First-principles data

AlN(10-10), with one F on each top Al and one H on each top N, after adsorbing 4.3 HF per nm² (0.93 nm² cell) was studied in r2SCAN+rVV10 (remark: a rebuilt layer, which a real surface needn't reach), where its Q_Bader (mean) of added F bound to 1 Al equals -0.88 e and its d_F-Al (avg.), added F bound to 1 Al equals 1.674 Å.

Within LAK on r2SCAN geometries, an O atom (bonded to 2 Ga and 1 Zn; 3.66 Å from the defect) at an O vacancy holding one H (charge -1; as H on metal; the missing O was bonded to 3 Ga; nearest metals Ga at 1.6 Å, Ga at 1.8 Å, Ga at 2.1 Å, Ga at 3.4 Å and Ga at 3.4 Å) in amorphous Ga-Zn oxide (Ga:Zn = 5:1) (remark: such values missed their lab check; a learned potential made the glass; metals trap two of the electrons, and in HSE06 such forms are almost never as stable as charge +1) is found to have a ¹⁷O quadrupole coupling C_Q (eQV_zz/h) of 4.80 MHz.

Mg-doped tetragonal (P42/nmc) ZrO2 with Mg on 3.12% of cation sites and compensating vacancies on 1.56% of O sites (in-plane lattice fixed to the polar phase's (111) plane at 0% biaxial strain, most stable orientation of this phase, one Zr31MgO63 special quasirandom structure) was studied in HSE06 on r2SCAN+rVV10 geometries (remark: not checked against measurements), where its E_HOMO − E_HOMO(polar Pca2_1 film), anion-aligned equals -0.13 eV and its lowest unoccupied level relative to that of the polar Pca21 film, aligned at the anions equals 0.36 eV.

Within r2SCAN with semicore states, an O atom (bonded to 2 In, 1 Ga and 1 Zn at 2.03 to 2.17 Å) in amorphous InGaZnO4 (cooled at 270 K/ps) (defect-free, quenched sample 1) (remark: such values missed their lab check; a learned potential made the glass) is found to have a ¹⁷O quadrupole coupling C_Q (eQV_zz/h) of -0.89 MHz.